Crystal	Space group	System	Theory	Remark	Result	expt.
La₅As₄Bi	No. 139	[110] axis strained uniaxially by -3%	DFT-PBEsol	-	optical reflectance for 589 nm light 35.30 %; optical constant n at 589 nm 3.138; extinction coefficient at 589 nm 1.509; extinction coefficient at 193 nm 2.399	-
AuZn₅	No. 38	-	DFT-PBEsol	-	optical reflectance for 589 nm light 72.08 %; optical constant n at 589 nm 3.357; extinction coefficient at 589 nm 5.396; extinction coefficient at 193 nm 1.793	-
NaHSe	P4/nmm	-	HSE06+D3	-	optical reflectance for 589 nm light 8.563 %; optical constant n at 589 nm 1.827; extinction coefficient at 589 nm 0.000; optical constant n at 193 nm 2.229; extinction coefficient at 193 nm 0.755	-
SrO	No. 194	-1% biaxial strain parallel to (112̄0)	TASK	-	optical reflectance for 589 nm light 8.069 %; optical constant n at 589 nm 1.794; extinction coefficient at 589 nm 0.000; optical constant n at 193 nm 2.148; extinction coefficient at 193 nm 0.181	unstrained SrO (rock-salt, Fm-3m): refractive index 1.856 (at 656 nm)
NbCu	No. 123	-	DFT (r2SCAN)	-	optical reflectance for 589 nm light 53.33 %; optical constant n at 589 nm 2.823; extinction coefficient at 589 nm 3.095; optical constant n at 193 nm 1.558; extinction coefficient at 193 nm 2.098	-
Hf4ZrRh	P4/mmm	-1% uniaxial strain along [001]	DFT-PBEsol	-	optical reflectance for 589 nm light 55.21 %; optical constant n at 589 nm 3.178; extinction coefficient at 589 nm 3.305; optical constant n at 193 nm 1.348; extinction coefficient at 193 nm 2.355	-
Mo₂Cu₃	No. 129	-	DFT (LDA)	doubtful	optical reflectance for 589 nm light 56.71 %; optical constant n at 589 nm 2.929; extinction coefficient at 589 nm 3.410; extinction coefficient at 193 nm 2.294	-
YFeGa	No. 129	+2% biaxial strain parallel to (110)	DFT (r2SCAN)	-	optical reflectance for 589 nm light 47.38 %; optical constant n at 589 nm 2.592; optical constant n at 193 nm 1.518; extinction coefficient at 193 nm 1.883	-